Simulation summary

Task: estimate the PET-MAD-S 1.6 (machine-learned potential) result for Mg<sub>2</sub>TiSiO<sub>6</sub> [R3, no. 146] ([1-100] axis strained uniaxially by -3%).
Answer: V/N 9.3 Å3/atom